Calculations on K2TlVSe4 in I-42m (-2% uniaxial strain along [001]) with HSE06 hybrid DFT yield a ⟨ε⊥⟩ of 0.308 %.
Calculations on the magnesium cadmium mercury sulfide MgCd3Hg2S6 in P3m1, #156 (+0.8% strain applied along the [11-20] axis) with HSE06 hybrid DFT yield a ⟨ε⊥⟩ of -0.285 %.
Calculations on the Au-Ag-Zn-Cd compound Au4Ag2ZnCd in I4/mmm, #139 (+1% strain applied along the [110] axis) with r2SCAN meta-GGA yield a ⟨ε⊥⟩ of -0.459 %.
Calculations on CdInPS in R3m, #160 (-1.2% strain applied along the [0001] axis) with r2SCAN meta-GGA yield a ⟨ε⊥⟩ of 0.318 %.
Calculations on HfTiSe2Te2 in P-3m1, #164 (+0.5% strain applied along the [11-20] axis) with r2SCAN+D3(BJ) yield a ⟨ε⊥⟩ of -0.099 %.
Calculations on β-cristobalite SiO2 in I-42d, #122 (-2% strain applied along the [110] axis) with r2SCAN meta-GGA yield a ⟨ε⊥⟩ of 0.040 %.
With r2SCAN meta-GGA, we obtain for the palladium selenide Pd4Se in P-42_1c, #114 (+2.4% strain applied along the [001] axis) a ⟨ε⊥⟩ of -0.959 %.
With DFT (PBEsol), we obtain for the scandium indium gallium nitride Sc2InGaN4 in R3m, #160 (+1.6% strain applied along the [0001] axis) a ⟨ε⊥⟩ of -0.291 %.